Simulation summary

Task: estimate the rev-vdW-DF2 result for Ir-for-Si substitution at one site 4.5 Å below the Si-terminated hexagonal MoSi2(10-11) surface.
Answer: height h of Ir above the top atoms of the bare surface -4.52 Å, deviation of the iridium atom from the regular lattice position 0.05 Å, nearest-neighbor Ir–Si distance 2.49 Å, nearest-neighbor Ir–Mo distance 2.67 Å, Bader charge on Ir -1.17 e and maximum relaxation distance of any host atom 0.16 Å